YAlWO6 (P-31c, #163) (T = 300 K) was studied in r2SCAN, where its median phonon mean free path for heat conduction equals 35 nm, its median v_g (heat carriers) equals 3.1 km/s and its median lifetime of heat-carrying phonons equals 9.5 ps.

Ba2Fe3O8 (P-1, #2) (T = 600 K) was studied in r2SCAN+U, where its median phonon mean free path for heat conduction equals 10 nm, its median v_g (heat carriers) equals 2.6 km/s and its median lifetime of heat-carrying phonons equals 3.6 ps.

WMoTe3Se (P3m1, #156) (T = 300 K) was studied in r2SCAN+rVV10, where its median phonon mean free path for heat conduction equals 120 nm, its median v_g (heat carriers) equals 2.2 km/s and its median lifetime of heat-carrying phonons equals 47 ps.

Ti3Ni4Sb4 (I-42m, #121) (T = 300 K) was studied in r2SCAN, where its median phonon mean free path for heat conduction equals 120 nm, its median v_g (heat carriers) equals 2.9 km/s and its median lifetime of heat-carrying phonons equals 39 ps.

pyrochlore Nd2Zr2O7 (T = 300 K) was studied in r2SCAN, where its median phonon mean free path for heat conduction equals 25 nm, its median v_g (heat carriers) equals 3.4 km/s and its median lifetime of heat-carrying phonons equals 5.5 ps.

Within r2SCAN+U, LaMnSbO6 (P312, #149) (T = 600 K) is found to have a median phonon mean free path for heat conduction of 12 nm, a median v_g (heat carriers) of 2.9 km/s and a median lifetime of heat-carrying phonons of 4.6 ps.

SnPO3F (P21/c, #14) (T = 300 K) was studied in r2SCAN+rVV10, where its median phonon mean free path for heat conduction equals 11 nm, its median v_g (heat carriers) equals 1.8 km/s and its median lifetime of heat-carrying phonons equals 5.9 ps.

rhombohedral graphite (C) (T = 600 K) was studied in r2SCAN+rVV10 (remark: Its ground state's k-mesh showed a gap that its calculated bands lack, so these runs had an insulator's smearing and k-points, and their numbers may be far off), where its median phonon mean free path for heat conduction equals 59 nm, its median v_g (heat carriers) equals 12 km/s and its median lifetime of heat-carrying phonons equals 3.4 ps.